{"compound": "Cd2AsBr", "space_group": "I-42d, no. 122", "method": "r2SCAN+rVV10", "electrons per atom (filled shells, Br 4p)": 5.7, "band centre from the valence band top (filled shells, Br 4p) [eV]": -3.31}
{"compound": "FeP4O12", "space_group": "C2/c, no. 15", "method": "r2SCAN+U", "electrons per atom (filled shells, Fe 3d)": 5.6, "band centre from the valence band top (filled shells, Fe 3d) [eV]": -5.98, "electrons per atom (filled shells, P 3p)": 1.1, "band centre from the valence band top (filled shells, P 3p) [eV]": -5.99, "electrons per atom (filled shells, O 2p)": 5.0, "band centre from the valence band top (filled shells, O 2p) [eV]": -3.21}
{"compound": "CrRb3F7", "space_group": "P4/mbm, no. 127", "method": "r2SCAN+U", "electron mass (along c) [m_e]": 8.9}
{"compound": "UAcK2Se4", "space_group": "P2/m, no. 10", "method": "r2SCAN+rVV10", "magnetisation [T]": 0.14}